Calculated properties

ωB97M-V//r2SCAN+rVV10 gives RuO4 adsorbed on a full inhibitor layer of methanesulfonic acid (bound by MeSO3H + OH* → CH3SO3* + H2O; 3.4 per nm²), less one molecule per cell, on a-SiO₂ with a surface OH coverage of 4.1 per nm² (1.45 nm² cell) (remark: not checked against measurements; one patch of a glass that a learned potential made; the slab has a lower form) a ΔE_ads for the molecularly adsorbed state (negative = stable) of -0.58 eV.